Computed values

At the PBE0 level, BaSrHfZrO6 (F-43m) shows a calculated smallest direct gap of 5.77 eV, a crystallographic density D_x of 6.83 g/cc and an energy relative to competing phases of 25 meV/atom.